Simulation summary

Calculations on an isolated neutral Br–Zr atom pair (pair energy minus the sum of the isolated-atom energies, lowest state found) with scalar-relativistic CCSD(T) (remark: not checked against measurements) yield a potential energy of interaction with the atoms 1.5 Å apart of 22.46 eV, a potential energy of interaction with the atoms 1.6 Å apart of 13.51 eV and a potential energy of interaction with the atoms 1.8 Å apart of 3.162 eV.
With scalar-relativistic CCSD(T), we obtain for an isolated pair of neutral N and Pb atoms (lowest electronic state found, relative to the separate atoms) (remark: not checked against measurements; lacks spin-orbit coupling, which matters here) a potential energy of interaction with the atoms 0.8 Å apart of 184.0 eV, a potential energy of interaction with the atoms 0.9 Å apart of 114.3 eV, a potential energy of interaction with the atoms 1 Å apart of 71.42 eV, a potential energy of interaction with the atoms 1.1 Å apart of 44.14 eV, a potential energy of interaction with the atoms 1.2 Å apart of 26.49 eV and a potential energy of interaction with the atoms 1.3 Å apart of 15.08 eV.
Calculations on an isolated neutral S–Bi atom pair (pair energy minus the sum of the isolated-atom energies, lowest state found) with scalar-relativistic MP2 (remark: not checked against measurements; lacks spin-orbit coupling, which matters here; less sure, as one determinant describes the pair poorly) yield a potential energy of interaction with the atoms 2.2 Å apart of -2.474 eV.
Calculations on an isolated neutral Be–F atom pair (pair energy minus the sum of the isolated-atom energies, lowest state found) with scalar-relativistic ωB97M-V (remark: not checked against measurements) yield a potential energy of interaction with the atoms 0.6 Å apart of 69.56 eV, a potential energy of interaction with the atoms 0.7 Å apart of 35.90 eV, a potential energy of interaction with the atoms 0.8 Å apart of 16.40 eV, a potential energy of interaction with the atoms 0.9 Å apart of 5.446 eV, a potential energy of interaction with the atoms 1 Å apart of -0.555 eV and a potential energy of interaction with the atoms 1.1 Å apart of -3.708 eV.